Calculated properties

According to DFT-PBE, ordered GaP$_{0.5}$As$_{0.5}$ [P-4m2, tetragonal] has a formation enthalpy of -0.38 eV atom⁻¹.
According to DFT-PBEsol, Cd3MnO4 [Pm-3m] (-3% uniaxial strain along [001]) has a calculated energy band gap of 0.00 eV.